We ran N12 on cubic Ti6IrBi in Pm-3, no. 200 and found that its density of states within about 0.4 eV of the Fermi level is 1.313 states/eV per atom. When Sc6IrAg5 in Immm is calculated with r2SCAN, the density of states within about 0.4 eV of the Fermi level is 0.734 states/eV per atom. We ran r2SCAN on Al substituting for Fe (site 2 of 3) in Fe5Pt4Ni7 in Pmmm (10% Al) and found that its density of states within about 0.4 eV of the Fermi level is 0.615 states/eV per atom, its spin polarisation near the Fermi level is -59.31 %, its net spin moment of the cell is 42.29 μB and its largest spin moment on one atom is 3.364 μB. When tetragonal Ba2EuTaO6 in I4/m, no. 87 is calculated with PBEsol, the density of states within about 0.4 eV of the Fermi level is 0.664 states/eV per atom, the spin polarisation near the Fermi level is 100 % and the largest spin moment on one atom is 6.007 μB.